Computed values

## Pt(111) without adsorbates, one impact of a neutral 6.8 eV Xe atom, polar angle of incidence 45°, impact parameters of 1.84 Å and 1.91 Å with respect to two first-layer Pt atoms, surface temperature 0 K
r²SCAN molecular dynamics results
remark: one trajectory, not a mean
final kinetic energy E<sub>k</sub> of the atoms left behind after a 430 fs simulation: 0.84 eV
rise in the system's potential energy when the run ends at 430 fs: 1.14 eV
accumulated damping loss E<sub>damp</sub> to the surrounding solid at the last time step (t = 430 fs): 0.80 eV

## W(100) without adsorbates, one impact of a neutral 8 eV He atom, incident along the normal, on a line that passes 1.36 Å from W at the top and 1.23 Å from W 1.5 Å below the top, slab at 0 K
r²SCAN molecular dynamics results
remark: one trajectory, not a mean
final kinetic energy E<sub>k</sub> of the atoms left behind after a 125 fs simulation: 0.44 eV
rise in the system's potential energy when the run ends at 125 fs: 0.59 eV
accumulated damping loss E<sub>damp</sub> to the surrounding solid at the last time step (t = 125 fs): 0.06 eV